Simulation summary

We ran DFT (r2SCAN) on HgCa2F6 [Immm] and found that its average Ca Bader charge is 1.70 e, its average Hg Bader charge is 1.37 e and its average F Bader charge is -0.79 e.
We ran DFT (r2SCAN) on Ca2PdSn2 [P4/mbm] and found that its average Ca Bader charge is 1.35 e, its average Pd Bader charge is -0.89 e and its average Sn Bader charge is -0.90 e.
We ran DFT (r2SCAN) on W3YB4 [Pmm2] and found that its average Y Bader charge is 1.54 e, its average W Bader charge is 0.62 e and its average B Bader charge is -0.85 e.
We ran DFT (r2SCAN) on ZnAu3Cu12 [P4/mmm] and found that its average Cu Bader charge is 0.13 e, its average Au Bader charge is -0.59 e and its average Zn Bader charge is 0.24 e.
We ran DFT (r2SCAN) on Ir3Rh3Hf2 [Pmmm] and found that its average Hf Bader charge is 1.85 e, its average Rh Bader charge is -0.46 e and its average Ir Bader charge is -0.77 e.
When InBa2Sb2 [Cmc21] is calculated with r2SCAN+rVV10, the average Ba Bader charge is 1.29 e, the average In Bader charge is 0.09 e and the average Sb Bader charge is -1.34 e.
We ran r2SCAN+rVV10 on Nb2AuS4 [P3m1] and found that its average Au Bader charge is 0.23 e, its average Nb Bader charge is 1.63 e and its average S Bader charge is -0.88 e.
When ordered Ba0.2Sr0.3Ca0.5 [C2/c] is calculated with DFT (r2SCAN), the average Ba Bader charge is 0.53 e, the average Sr Bader charge is 0.37 e and the average Ca Bader charge is -0.43 e.
We ran r2SCAN+rVV10 on CsKGeSe2S [C2/m] and found that its average Cs Bader charge is 0.81 e, its average K Bader charge is 0.83 e, its average Ge Bader charge is 1.15 e, its average Se Bader charge is -0.86 e and its average S Bader charge is -1.06 e.
When YNaP2S6 [P-1] is calculated with DFT (r2SCAN), the average Na Bader charge is 0.89 e, the average Y Bader charge is 2.06 e, the average P Bader charge is 1.37 e and the average S Bader charge is -0.95 e.
We ran DFT (r2SCAN) on Tb5Ir4Ge10 [P4/mbm] and found that its average Tb Bader charge is 1.61 e, its average Ir Bader charge is -1.32 e and its average Ge Bader charge is -0.28 e.
We ran DFT (r2SCAN) on Pd3Ca2Ge2 [C2/m] and found that its average Ca Bader charge is 1.40 e, its average Pd Bader charge is -0.70 e and its average Ge Bader charge is -0.34 e.
When Y4Co4In [C2/m] is calculated with DFT (r2SCAN), the average Y Bader charge is 1.48 e, the average Co Bader charge is -1.30 e and the average In Bader charge is -0.72 e.
When Rh2Mo [Pnma] is calculated with DFT (r2SCAN), the average Mo Bader charge is 0.88 e and the average Rh Bader charge is -0.44 e.
When Ac2CeCs2S6 [C2/m] is calculated with r2SCAN+rVV10, the average Cs Bader charge is 0.82 e, the average Ce Bader charge is 1.99 e, the average Ac Bader charge is 2.07 e and the average S Bader charge is -1.29 e.
When Au3GaAl [Pmmn] is calculated with DFT (r2SCAN), the average Au Bader charge is -0.88 e, the average Ga Bader charge is 0.63 e and the average Al Bader charge is 2.02 e.
When SnPd6Ca2 [P-3m1] is calculated with DFT (r2SCAN), the average Ca Bader charge is 1.41 e, the average Pd Bader charge is -0.56 e and the average Sn Bader charge is 0.55 e.
When Pt2RhMg4 [R-3m] is calculated with DFT (r2SCAN), the average Mg Bader charge is 1.57 e, the average Rh Bader charge is -1.23 e and the average Pt Bader charge is -2.53 e.
When CdSO4·H2O [P21/c] is calculated with DFT (r2SCAN), the average Cd Bader charge is 1.47 e, the average H Bader charge is 0.65 e, the average S Bader charge is 4.08 e and the average O Bader charge is -1.37 e.
When Mg2Y6ON [Fm-3m] is calculated with DFT (r2SCAN), the average Y Bader charge is 1.02 e, the average Mg Bader charge is -1.18 e, the average O Bader charge is -1.60 e and the average N Bader charge is -2.13 e.
When Zn4Au2Y [Cmmm] is calculated with DFT (r2SCAN), the average Y Bader charge is 1.86 e, the average Au Bader charge is -1.21 e and the average Zn Bader charge is 0.14 e.
When Co2Fe7Y3 [R-3m] is calculated with DFT (r2SCAN), the average Y Bader charge is 1.50 e, the average Fe Bader charge is -0.48 e and the average Co Bader charge is -0.58 e.
When AlRu6Hf5 [Immm] is calculated with DFT (r2SCAN), the average Hf Bader charge is 1.59 e, the average Ru Bader charge is -1.58 e and the average Al Bader charge is 1.51 e.
We ran DFT (r2SCAN) on Au3Sr3Si [C2/m] and found that its average Sr Bader charge is 1.39 e, its average Au Bader charge is -1.30 e and its average Si Bader charge is -0.29 e.